Calculations on ordered Ga0.25Al0.75N in P3m1, No. 156 with DFT (PBEsol) yield a mean atomic volume of 10.7 Å³/atom.